the Hf₂ZrSiC₄(11-20) surface (space group P3m1) (3.5 Å film) was studied in PBEsol, where its ionization energy equals 3.7 eV. Sr2AuAl (space group R3m) was studied in MS0, where its density of states within about 0.2 eV of the Fermi level equals 0.851 states/eV per atom. Within r2SCAN, Ge replacing P (GeP) (site 4 of 4) in InGa₆P₇ (space group P1) (1 in 21) is found to have a lattice constant a of 5.527 Å, a lattice constant b of 6.772 Å, a lattice constant c of 8.724 Å, a mean distance from the doped site to its 4 nearest neighbours of 2.410 Å and a change in volume per atom of 0.626 %. Mg₂TaN₃ (space group C2/c) was studied in r²SCAN+SOC (remark: doubtful: it includes the strain energy of another functional's geometry), where its formation energy equals -1.3 eV per atom.